N-type carriers in BiInWO₆ [P-31c, no. 163] was studied in r²SCAN+SOC, where its S (900 K, doping 1e+18 cm⁻³) equals -675 μV/K, its S (900 K, doping 1e+19 cm⁻³) equals -477 μV/K, its S (900 K, doping 1e+20 cm⁻³) equals -282 μV/K and its S (900 K, doping 1e+21 cm⁻³) equals -106 μV/K.

N-type carriers in In₂SiTe₆ [C2/c, no. 15] was studied in HSE06+SOC, where its S (900 K, doping 1e+18 cm⁻³) equals -648 μV/K, its S (900 K, doping 1e+19 cm⁻³) equals -470 μV/K, its S (900 K, doping 1e+20 cm⁻³) equals -273 μV/K and its S (900 K, doping 1e+21 cm⁻³) equals -90 μV/K.

Within HSE06+SOC, n-type carriers in Ag₂ZnGeS₄ [Pmn2₁, no. 31] is found to have a S (900 K, doping 1e+18 cm⁻³) of -442 μV/K, a S (900 K, doping 1e+19 cm⁻³) of -250 μV/K and a S (900 K, doping 1e+20 cm⁻³) of -98 μV/K.

Hole-type charge carriers in alpha-zinc diphosphide [P4₃2₁2, no. 96] was studied in r²SCAN+SOC, where its S (900 K, doping 1e+18 cm⁻³) equals 724 μV/K, its S (900 K, doping 1e+19 cm⁻³) equals 526 μV/K, its S (900 K, doping 1e+20 cm⁻³) equals 329 μV/K and its S (900 K, doping 1e+21 cm⁻³) equals 143 μV/K.

Within HSE06+SOC, hole-type charge carriers in Zn₂TeSe [P-4m2, no. 115] is found to have a S (900 K, doping 1e+18 cm⁻³) of 616 μV/K, a S (900 K, doping 1e+19 cm⁻³) of 420 μV/K, a S (900 K, doping 1e+20 cm⁻³) of 238 μV/K and a S (900 K, doping 1e+21 cm⁻³) of 104 μV/K.

Within r²SCAN+SOC, electrons in CaAlO(BO3) [Ccc2] is found to have a S (900 K, doping 1e+18 cm⁻³) of -556 μV/K, a S (900 K, doping 1e+19 cm⁻³) of -358 μV/K and a S (900 K, doping 1e+20 cm⁻³) of -173 μV/K.

Within HSE06+SOC, hole-type charge carriers in tetragonal Rb₂KScF₆ (remark: The holes are so heavy that they may hop rather than move in bands, which the calculation assumes) is found to have a S (900 K, doping 1e+18 cm⁻³) of 947 μV/K, a S (900 K, doping 1e+19 cm⁻³) of 749 μV/K, a S (900 K, doping 1e+20 cm⁻³) of 550 μV/K and a S (900 K, doping 1e+21 cm⁻³) of 352 μV/K.

Hole-type charge carriers in Pr₂Ti₂O₅S₂ [I4/mmm, no. 139] was studied in r²SCAN+SOC (remark: The undoped crystal's own electrons and holes change the coefficient by 10 μV/K or more up to 10¹⁸ per cm³ at 900 K, and the second set's often at heavier doping and lower temperature too. Those values hang on the gap, and on giving electrons and holes the same relaxation time. r2SCAN usually makes a gap too narrow. In the DFT code and without spin-orbit coupling, HSE06 gives these bands a gap of 2.05 eV), where its S (900 K, doping 1e+18 cm⁻³) equals 613 μV/K, its S (900 K, doping 1e+19 cm⁻³) equals 459 μV/K, its S (900 K, doping 1e+20 cm⁻³) equals 271 μV/K and its S (900 K, doping 1e+21 cm⁻³) equals 145 μV/K.

Within HSE06+SOC, n-type carriers in Ag₂HgGeO₄ [Fmm2, no. 42] is found to have a S (900 K, doping 1e+18 cm⁻³) of -401 μV/K, a S (900 K, doping 1e+19 cm⁻³) of -276 μV/K and a S (900 K, doping 1e+20 cm⁻³) of -113 μV/K.

Within HSE06+SOC, hole-type charge carriers in Rb₂Al₂Sb₂O₇ [P-3m1, no. 164] is found to have a S (900 K, doping 1e+18 cm⁻³) of 820 μV/K, a S (900 K, doping 1e+19 cm⁻³) of 622 μV/K, a S (900 K, doping 1e+20 cm⁻³) of 424 μV/K and a S (900 K, doping 1e+21 cm⁻³) of 226 μV/K.

Hole-type charge carriers in α-silver orthovanadate was studied in HSE06+SOC, where its S (900 K, doping 1e+18 cm⁻³) equals 739 μV/K, its S (900 K, doping 1e+19 cm⁻³) equals 541 μV/K, its S (900 K, doping 1e+20 cm⁻³) equals 343 μV/K and its S (900 K, doping 1e+21 cm⁻³) equals 150 μV/K.

Within HSE06+SOC, holes in CuScAs2O7 [C2] is found to have a S (900 K, doping 1e+18 cm⁻³) of 810 μV/K, a S (900 K, doping 1e+19 cm⁻³) of 611 μV/K, a S (900 K, doping 1e+20 cm⁻³) of 412 μV/K and a S (900 K, doping 1e+21 cm⁻³) of 210 μV/K.

Within r²SCAN+SOC, electrons in RbLaO2 [R-3m] is found to have a S (900 K, doping 1e+18 cm⁻³) of -694 μV/K, a S (900 K, doping 1e+19 cm⁻³) of -496 μV/K, a S (900 K, doping 1e+20 cm⁻³) of -300 μV/K and a S (900 K, doping 1e+21 cm⁻³) of -128 μV/K.

Within HSE06+SOC, hole-type charge carriers in LaMg₂NbN₄ [Pmn2₁, no. 31] is found to have a S (900 K, doping 1e+18 cm⁻³) of 791 μV/K, a S (900 K, doping 1e+19 cm⁻³) of 593 μV/K, a S (900 K, doping 1e+20 cm⁻³) of 395 μV/K and a S (900 K, doping 1e+21 cm⁻³) of 205 μV/K.

Electrons in SrCaMo2O8 [I-4m2] was studied in HSE06+SOC, where its S (900 K, doping 1e+18 cm⁻³) equals -660 μV/K, its S (900 K, doping 1e+19 cm⁻³) equals -462 μV/K, its S (900 K, doping 1e+20 cm⁻³) equals -267 μV/K and its S (900 K, doping 1e+21 cm⁻³) equals -98 μV/K.

Within HSE06+SOC, n-type carriers in Al₂CTe [I-42d, no. 122] is found to have a S (900 K, doping 1e+18 cm⁻³) of -490 μV/K, a S (900 K, doping 1e+19 cm⁻³) of -296 μV/K and a S (900 K, doping 1e+20 cm⁻³) of -130 μV/K.

Electrons in DyCuGe [P63mc] was studied in r²SCAN+SOC (remark: The undoped crystal's own electrons and holes change the coefficient by 10 μV/K or more up to 10²¹ per cm³ at 300 K, up to 10²¹ at 600 K and up to 10²¹ at 900 K, and the second set's often at heavier doping and lower temperature too. Those values hang on the overlap, and on giving electrons and holes the same relaxation time. r2SCAN can close a real gap. In the DFT code and without spin-orbit coupling, HSE06 gives these bands no gap), where its S (900 K, doping 1e+18 cm⁻³) equals -29 μV/K, its S (900 K, doping 1e+19 cm⁻³) equals -29 μV/K, its S (900 K, doping 1e+20 cm⁻³) equals -31 μV/K and its S (900 K, doping 1e+21 cm⁻³) equals -41 μV/K.

Within r²SCAN+SOC, n-type carriers in Sr₂(NO₃)(OH)₃ [P-62m, no. 189] is found to have a S (900 K, doping 1e+18 cm⁻³) of -756 μV/K, a S (900 K, doping 1e+19 cm⁻³) of -558 μV/K, a S (900 K, doping 1e+20 cm⁻³) of -360 μV/K and a S (900 K, doping 1e+21 cm⁻³) of -168 μV/K.

Within r²SCAN+SOC, electrons in Ac2O3 [P-3m1] is found to have a S (900 K, doping 1e+18 cm⁻³) of -677 μV/K, a S (900 K, doping 1e+19 cm⁻³) of -481 μV/K, a S (900 K, doping 1e+20 cm⁻³) of -306 μV/K and a S (900 K, doping 1e+21 cm⁻³) of -170 μV/K.

Within HSE06+SOC, hole-type charge carriers in HgCd₃Te₄ [P-4m2, no. 115] is found to have a S (900 K, doping 1e+18 cm⁻³) of 555 μV/K, a S (900 K, doping 1e+19 cm⁻³) of 402 μV/K, a S (900 K, doping 1e+20 cm⁻³) of 212 μV/K and a S (900 K, doping 1e+21 cm⁻³) of 80 μV/K.

Within HSE06+SOC, hole-type charge carriers in Ca₃MoO₆ [R-3, no. 148] (remark: The holes are so heavy that they may hop rather than move in bands, which the calculation assumes) is found to have a S (900 K, doping 1e+18 cm⁻³) of 857 μV/K, a S (900 K, doping 1e+19 cm⁻³) of 659 μV/K, a S (900 K, doping 1e+20 cm⁻³) of 460 μV/K and a S (900 K, doping 1e+21 cm⁻³) of 262 μV/K.

Within r²SCAN+SOC, n-type carriers in Ba₃Al₃P₅ [R-3c, no. 167] is found to have a S (900 K, doping 1e+18 cm⁻³) of -716 μV/K, a S (900 K, doping 1e+19 cm⁻³) of -518 μV/K, a S (900 K, doping 1e+20 cm⁻³) of -320 μV/K and a S (900 K, doping 1e+21 cm⁻³) of -129 μV/K.

Hole-type charge carriers in TbMoO₄Cl [C2/m, no. 12] was studied in HSE, where its S (900 K, doping 1e+18 cm⁻³) equals 763 μV/K, its S (900 K, doping 1e+19 cm⁻³) equals 565 μV/K, its S (900 K, doping 1e+20 cm⁻³) equals 365 μV/K and its S (900 K, doping 1e+21 cm⁻³) equals 159 μV/K.

Within HSE06+SOC, hole-type charge carriers in cubic Sr₂CaWO₆ is found to have a S (900 K, doping 1e+18 cm⁻³) of 848 μV/K, a S (900 K, doping 1e+19 cm⁻³) of 650 μV/K, a S (900 K, doping 1e+20 cm⁻³) of 451 μV/K and a S (900 K, doping 1e+21 cm⁻³) of 253 μV/K.

Within r²SCAN+SOC, electrons in LaGaO3 [Imma] is found to have a S (900 K, doping 1e+18 cm⁻³) of -532 μV/K, a S (900 K, doping 1e+19 cm⁻³) of -336 μV/K and a S (900 K, doping 1e+20 cm⁻³) of -154 μV/K.

N-type carriers in Sr₂Te₃O₈ [C2/c, no. 15] was studied in r²SCAN+SOC, where its S (900 K, doping 1e+18 cm⁻³) equals -739 μV/K, its S (900 K, doping 1e+19 cm⁻³) equals -540 μV/K, its S (900 K, doping 1e+20 cm⁻³) equals -342 μV/K and its S (900 K, doping 1e+21 cm⁻³) equals -144 μV/K.

N-type carriers in LiSAF (LiSAF) was studied in HSE06+SOC, where its S (900 K, doping 1e+18 cm⁻³) equals -567 μV/K, its S (900 K, doping 1e+19 cm⁻³) equals -370 μV/K and its S (900 K, doping 1e+20 cm⁻³) equals -185 μV/K.

Electrons in Ca6TeSe5 [C2/m] was studied in HSE06+SOC, where its S (900 K, doping 1e+18 cm⁻³) equals -628 μV/K, its S (900 K, doping 1e+19 cm⁻³) equals -430 μV/K, its S (900 K, doping 1e+20 cm⁻³) equals -237 μV/K and its S (900 K, doping 1e+21 cm⁻³) equals -78 μV/K.

Within HSE, electrons in CsDyS2 [R-3m] is found to have a S (900 K, doping 1e+18 cm⁻³) of -653 μV/K, a S (900 K, doping 1e+19 cm⁻³) of -455 μV/K, a S (900 K, doping 1e+20 cm⁻³) of -261 μV/K and a S (900 K, doping 1e+21 cm⁻³) of -99 μV/K.

Holes in Bi3GaO6 [Cmc21] was studied in r²SCAN+SOC, where its S (900 K, doping 1e+18 cm⁻³) equals 852 μV/K, its S (900 K, doping 1e+19 cm⁻³) equals 654 μV/K, its S (900 K, doping 1e+20 cm⁻³) equals 456 μV/K and its S (900 K, doping 1e+21 cm⁻³) equals 260 μV/K.

N-type carriers in luneburgite Mg₃[BPO₄(OH)₃]₂·6H₂O was studied in r²SCAN+SOC, where its S (900 K, doping 1e+18 cm⁻³) equals -552 μV/K, its S (900 K, doping 1e+19 cm⁻³) equals -355 μV/K and its S (900 K, doping 1e+20 cm⁻³) equals -170 μV/K.

Hole-type charge carriers in Ca₂HfSnO₆ [P2₁/c, no. 14] was studied in r²SCAN+SOC, where its S (900 K, doping 1e+18 cm⁻³) equals 907 μV/K, its S (900 K, doping 1e+19 cm⁻³) equals 708 μV/K, its S (900 K, doping 1e+20 cm⁻³) equals 510 μV/K and its S (900 K, doping 1e+21 cm⁻³) equals 313 μV/K.